Calculations on WC-type TaAs with r²SCAN yield an average volume per atom of 17.4 Å3/atom.
With r2SCAN+rVV10, we obtain for orthorhombic Ba2SrIr (Cmcm, No. 63) an average volume per atom of 39.2 Å3/atom.
Calculations on hexagonal Li2ZnSi (P63/mmc, No. 194) with r²SCAN yield a N(EF) of 0.090 per eV per atom.
With r²SCAN, we obtain for tetragonal NbV5Ir2 (P-4m2, No. 115) a 400–700 nm absorption cross section per volume of a sphere in water in the small-particle limit of 9.8 μm²/μm³ and a 700–1350 nm absorption cross section per volume of a sphere in water in the small-particle limit of 2.8 μm²/μm³.
Calculations on tetragonal Zr5Ni2Pt (I4/mcm, No. 140) with r²SCAN yield an unscreened Drude plasma energy of 2.12 eV, a smallest principal value of unscreened ħω_p of 1.55 eV, a lowest-energy plasmon of 16.07 eV, a localised surface plasmon Q factor (−ε1/ε2) for 633 nm light of 0.21, an αs (opaque sample) of 38 % and a luminous transmittance T_lum for a 10 nm thin film of 24 %.
With r²SCAN, we obtain for Cs2PdCl2F4 (I4/mmm) an occupation n_2p per F atom of 5.6 and a barycentre of the filled part of the F 2p band referenced to the valence band edge Ev of -2.57 eV.
With r²SCAN, we obtain for rhombohedral CoNi2IrAl4 (R-3m, No. 166) a magnitude of ms(Co) with SOC of 1.22 μ_B, a magnitude of ms(Ni) with SOC of 0.39 μ_B and a net μ_spin (SOC) of 1.97 μB per formula unit.
Calculations on monoclinic V3NiP4 (Pm, No. 6) with r²SCAN yield a mean Bader atomic volume of vanadium of 9.4 Å3, a mean Bader atomic volume of nickel of 10.5 Å3 and a mean Bader atomic volume of phosphorus of 16.8 Å3.
Calculations on monoclinic NpCl2F (Cm, No. 8) with r2SCAN+rVV10 yield a ΔE to next VB (same spin) of 0.00 eV and an absolute energy difference between the majority- and minority-spin VBMs of 2.48 eV.
Calculations on Zr5Rh4Cu (P4/mmm) with r²SCAN yield a wavelength of the dip in R(λ) of 470 nm and a reflectance at the dip minimum of 30 %.
Calculations on rhombohedral CaZn3 (R-3m, No. 166) with r²SCAN yield a maximum ρλ over the transport axes of 14.6 ×10⁻¹⁶ Ω m².
With r²SCAN, we obtain for rhombohedral Y8CN3S4 (R-3m, No. 166) a bulk modulus B of 122 GPa.
With r²SCAN, we obtain for tetragonal BaIr2Sn2 (I4/mmm, No. 139) an occupation n_5p per Sn atom of 2.8 and a normalized first moment of the occupied Sn 5p projected density of states about EF of -3.47 eV.
With r2SCAN+rVV10, we obtain for orthorhombic CaLaAgTe2Se (Cmcm, No. 63) an elastic constant C11 of 83.0 GPa, an elastic constant C12 of 33.3 GPa, an elastic constant C13 of 27.4 GPa, an elastic constant C22 of 76.6 GPa, an elastic constant C23 of 31.1 GPa and an elastic constant C33 of 70.2 GPa.
With r²SCAN, we obtain for orthorhombic LaCmZr2O7 (Imma, No. 74) an electron band mass of 0.81 m0.
Calculations on cubic Fe4InSb12 (Im-3, No. 204) with r²SCAN yield an average volume per atom of 23.2 Å3/atom.